Simulation summary

At the DFT-r2SCAN level, Sc3Ni4Si4 (Immm) shows a bulk modulus of 151 GPa. At the DFT-r2SCAN level, Ca3MoO6 (Cmc21) shows a formation energy of -2.8 eV/atom. At the r2SCAN+rVV10 level, Ag2 Se2 Sr1 (P-3m1) shows a magnetic moment of 0.0 μB/atom. According to r2SCAN, quasi-harmonic to first order, Nb3 Te4 (P63/m) has a mean linear thermal expansion at 300 K by r2SCAN of 10.2 10⁻⁶/K, a mean linear thermal expansion from 300 to 1000 K by r2SCAN of 10.5 10⁻⁶/K, a mean Grüneisen parameter at 300 K by r2SCAN of 1.19 and a thermal pressure coefficient at 300 K by r2SCAN of 1.79 MPa/K. At the DFT-r2SCAN level, the Fe3 Ge2(10-11) surface (P-6m2) shows a surface energy of 1.1 J/m2. According to strained cells' levels (r2SCAN, without spin-orbit coupling), As1 In1 S1 Zn1 (R3m) has a holes' deformation potential of 3.8 eV. Measurements on MnV2O4 (Fd-3m) find a saturation moment per atom of 0.3 μB (spinel, 4.2 K). According to DFT-r2SCAN, spinel MnV2O4 (remark: the magnetic order is undecided) has a magnetic moment of 0.4 μB/atom. At the DFT-HSE06 level, Al1 B6 O18 Sr6 Y1 (R-3) shows a volume of 12 Å³/atom.